Computed values

r²SCAN gives an As substitutional on In (As_In) in hexagonal InN a minimum As–N interatomic distance in charge state +2 of 1.86 Å and a displacement of As from the lattice site in charge state +2 of 0.01 Å.

r2SCAN+rVV10 predicts that N,N'-diisopropylformamidine adsorbed on bare Cu(111) (coverage 0.67 per nm², intact) has a surface deformation energy of 0.15 eV, an adsorbate deformation energy of 0.32 eV, an interaction energy of the strained adsorbate and surface in the distortion/interaction analysis of -2.03 eV and an Ec^nl contribution to E_ads of -0.65 eV.

PBEsol predicts that Mo5 cluster on Rh(111) (unreacted with the surface) (remark: the same calculation in r2SCAN+rVV10 missed its lab check) has an energy of the heaped or upright form less the flat-lying form of 1.13 eV.

r2SCAN on r2SCAN+rVV10 geometries gives a C atom (in C8H11O2Si; bonded to 3 H and O; one of 2 alike) of the adsorbed product of the step O-H* + SiPh(OMe)3 → O-SiPh(OMe)2* + MeOH on hydroxylated monoclinic HfO2(-111) surface (2.3 terminal OH/nm², 2.3 bridging OH/nm²) (coverage 0.76 per nm²) (remark: the product may have lower forms) a ground-state Bader charge of C of 0.45 e, a Bader charge of C with the core hole (hole charge included) of -0.59 e, a Bader electrons gained by the adsorbate upon core-hole creation (overestimates the charge transfer) of 0.15 and an initial-state C 1s CLS range over like atoms (max − min) of 0.07 eV.

HSE06 on r2SCAN geometries gives an In atom (bonded to 5 O at 2.05 to 2.20 Å) (the lower in coupling of 2 such) in low-density a-InGaZnO4 (ρ = 5.24 g/cm³) (defect-free, quenched sample 1) (remark: such values missed their lab check, which had only other elements; a learned potential made the glass; the sign means little, as η is near 1) a ¹¹⁵In NMR quadrupolar coupling parameter C_Q of -253 MHz.

HSE06 predicts that Nb2CP MAX phase (r2SCAN structure) has a resistivity–mean free path product for transport along a, constant-λ approximation of 13.2 ×10⁻¹⁶ Ω m², a ρ₀λ product along c (constant mean free path approximation) of 11.5 ×10⁻¹⁶ Ω m² and a resistivity-mean free path product ρλ in the constant-λ approximation (from the orientationally averaged conductivity) of 12.6 ×10⁻¹⁶ Ω m².

RPBE//rev-vdW-DF2 predicts that SiH3SiH2 adspecies on the Si termination of CoSi2(111) (remark: the same calculation in rev-vdW-DF2 missed its lab check; a bond is so stretched that an adsorbate may be little more than its pieces) has a formation energy with SiH4(g) and H2(g) as reference states of -0.53 eV.

r2SCAN + harmonic transition-state theory gives O migration by the interstitial mechanism in CoAl [Pm-3m] (under 1 bar of O2, as if the solution stayed dilute and no compound formed) (remark: not checked against measurements; run without spin, though r2SCAN would give the crystal moments; the barrier differs much at the rougher settings that chose the path) a log10 P (permeability in atoms/m/s, T = 100 °C) of 9.3, a log10 P (permeability in atoms/m/s, T = 400 °C) of 13.0 and a log10 P (permeability in atoms/m/s, T = 800 °C) of 14.8.

HSE06 ΔSCF on r2SCAN geometries gives the F–vacancy complex (F_O–V_Hf) in HfZrO4 [Pc] (polar orthorhombic phase, Hf and Zr in alternate (001) planes, charge -3, on the O site with 2 Hf at 2.04 to 2.13 Å and 1 Zr at 2.17 Å, atom: F with 1 Hf at 2.14 Å, 1 Zr at 2.16 Å and 3 O at 2.46 to 2.76 Å, part of the defect) (remark: such values missed their lab check, which had only other elements) a F 1s core-level shift with respect to F_O in the +1 charge state of -1.83 eV.

r2SCAN+rVV10//rev-vdW-DF2 predicts that BH on Ru(10-15) (1.35 nm² cell) (remark: the surface itself rearranges) has an E_form per adsorbate (mean, 20.7 nm⁻², reference states BH3(g), H2(g)) of -1.82 eV, an E_form per adsorbate (mean, 21.4 nm⁻², reference states BH3(g), H2(g)) of -1.78 eV and an E_form per adsorbate (mean, 23.6 nm⁻², reference states BH3(g), H2(g)) of -1.62 eV.

LDA gives Ba-substituted m-phase Hf0.5Zr0.5O2 (P21/c) with a Ba cation fraction of 3.12% and a compensating O-vacancy fraction of 1.56% (clamped to the polar phase's (001) plane at -1% biaxial strain, in its own lowest orientation, one quasi-random Zr16Hf15BaO63 cell) (remark: not checked against measurements) a mean static dielectric constant at fixed strain of 18.2, a static permittivity normal to the film at fixed strain, with its long axis along the film's normal and its twofold axis in the film's plane of 15.6, a mean optical dielectric constant of 5.17, a smallest principal static relative permittivity, strain-clamped of 15.2, an ε2^S (static, ε1^S ≤ ε2^S ≤ ε3^S, principal values) of 19.5 and an ε_max^S (static, largest principal value) of 20.1.

r2SCAN-D4//ωB97X-D3(BJ) gives the gas-phase dissociative electron attachment e⁻ + ZnH(OMe) → Zn(OMe) + H⁻ (remark: not checked against measurements) a 0 K thermochemical limit for the reaction of 2.68 eV.

transition-state theory on HSE06-D3(BJ)//r2SCAN+rVV10 gives the etch step (*O)2Si(OH)2 + H2O(g) + H2O(g) → (*O)Si(OH)3 + *OH + H2O(g) (H2O breaking the Si-O back bond, with a second H2O as the proton's relay; once the site has reacted with 1 H2O) on a-SiO2 (4.1 OH/nm²) (at the Si that starts bonded to O at 1.62, O at 1.63, O at 1.63 and O at 1.64 Å, whose 1.63 Å bond breaks, 1.45 nm² cell) (remark: r2SCAN+rVV10 missed its lab check on barriers; a higher saddle may lie on the way; one patch of a glass that a learned potential made; one site of one small amorphous model; the surface is metastable, as it has a lower form) a decadic logarithm of the barrier-crossing rate constant in s⁻¹ from the adsorbed state at 25 °C of -11.3, a decadic logarithm of the barrier-crossing rate constant in s⁻¹ from the adsorbed state at 250 °C of -1.9 and a decadic logarithm of the barrier-crossing rate constant in s⁻¹ from the adsorbed state at 600 °C of 3.0.

RPBE-D3//r2SCAN+rVV10 gives SF4 precursor or gas species adsorbed on hydroxylated anatase TiO2(001), terminal OH site density 4.7/nm² (coverage 0.78 per nm², intact) (remark: not checked against measurements; the real surface's reconstruction is left out; at best metastable, as a reacted form is lower in r2SCAN+rVV10) an adsorption energy, negative when adsorption is favourable of -0.45 eV.

HSE06 gives Si substituting for C close to the interface of SiO2 with the polar 4H-SiC surfaces (5.8 Å into the 4H-SiC from interface 2, the C face, (000-1), of 4H-SiC against SiO2, at a site bonded to 4 Si) (remark: one site in one model; one charge is only metastable; this method missed its lab check) a vertical (+2 → +1) level relative to the valence band maximum of 4H-SiC of 0.04 eV, a Franck-Condon shift in the final state of the +2 → +1 charge transition of 0.28 eV and a configuration coordinate displacement ΔQ for the +2/+1 transition of 0.8 amu^½ Å.

HSE06 predicts that a C substitutional on B (C_B) in h-BN (at the measured lattice, charge 0, spin 1/2, about C3v symmetry, nucleus: B with 3 N at 1.44 to 1.45 Å, 3.54 Å from the atom with the most spin, mean of 3 alike) (remark: in a test radical the isotropic part was over 25% off the all-electron value) has a ¹¹B Fermi contact term A_iso of 0.04 MHz and a dipolar hyperfine coupling T of ¹¹B (A∥ = a_iso + 2T) of 0.52 MHz.